formula, space group, functional, average Rb Bader charge [e], average Au Bader charge [e], average Sb Bader charge [e], average Br Bader charge [e]
Rb2AuSbBr6, "P1, #1", r2SCAN+rVV10, 0.87, 0.16, 1.40, -0.55